Computed values

With DFT (r2SCAN), we obtain for Si5 V6 (space group Ibam, orthorhombic) (wavelength: 633, thickness: 10) a yellowness b* of 3, a chroma C* of 3, a share of sunlight that a flat surface absorbs of 45 %, a transmittance of daylight through a film 10 nm thick of 22 %, a width of the hyperbolic range of photon energy of 0.00 eV and a contrast of the reflectance between polarisations at 633 nm of 3 points.

Calculations on Sr1 Tl3 (space group Fm3̄m, cubic) (wavelength: 532, thickness: 10) with DFT (PBEsol) yield a yellowness b* of 1, a chroma C* of 2, a share of sunlight that a flat surface absorbs of 29 %, a transmittance of daylight through a film 10 nm thick of 18 %, a width of the hyperbolic range of photon energy of 0.00 eV and a contrast of the reflectance between polarisations at 532 nm of 0 points.

Calculations on K1 N2 Ni2 Sr1 (space group Pmmm, orthorhombic) (wavelength: 633, thickness: 10) with r2SCAN+rVV10 yield a yellowness b* of 0.00, a chroma C* of 0.00, a share of sunlight that a flat surface absorbs of 58 %, a share of daylight that a film 10 nm thick passes of 83 % and a width of the hyperbolic range of photon energy of 2.78 eV.

With DFT (PBEsol), we obtain for Ag1 Pd1 Y2 (space group Fm3̄m, cubic) (wavelength: 633, thickness: 10) a yellowness b* of 20, a chroma C* of 20, a share of sunlight that a flat surface absorbs of 40 %, a transmittance of daylight through a film 10 nm thick of 50 %, a width of the hyperbolic range of photon energy of 0.00 eV and a contrast of the reflectance between polarisations at 633 nm of 0 points.

With DFT (PBEsol), we obtain for Ge1 Li1 Mg1 Pt1 (space group F4̄3m, cubic) (wavelength: 633, thickness: 10) a yellowness b* of -19, a chroma C* of 19, a share of sunlight that a flat surface absorbs of 41 %, a share of daylight that a film 10 nm thick passes of 57 % and a width of the hyperbolic range of photon energy of 0.00 eV.

With DFT (PBEsol), we obtain for K1 Nb3 S6 (space group P2₁/m, monoclinic) (wavelength: 555, thickness: 200) a yellowness b* of -12, a chroma C* of 12, a share of sunlight that a flat surface absorbs of 72 %, a transmittance of daylight through a film 200 nm thick of 10 %, a width of the hyperbolic range of photon energy of 0.33 eV and a contrast of the reflectance between polarisations at 555 nm of 7 points.

Calculations on zirconium silicon telluride (ZrSiTe) (space group P4/nmm, tetragonal) (wavelength: 633, thickness: 10) with DFT (PBEsol) yield a yellowness b* of -2, a chroma C* of 2, a share of sunlight that a flat surface absorbs of 49 %, a transmittance of daylight through a film 10 nm thick of 24 %, a width of the hyperbolic range of photon energy of 0.00 eV and a contrast of the reflectance between polarisations at 633 nm of 5 points.

Calculations on Ba1 Bi1 Mg2 Sn1 (space group P4/nmm, tetragonal) (wavelength: 633, thickness: 10) with r2SCAN+rVV10 yield a yellowness b* of -5, a chroma C* of 5, a share of sunlight that a flat surface absorbs of 50 %, a transmittance of daylight through a film 10 nm thick of 20 %, a width of the hyperbolic range of photon energy of 0.80 eV and a contrast of the reflectance between polarisations at 633 nm of 9 points.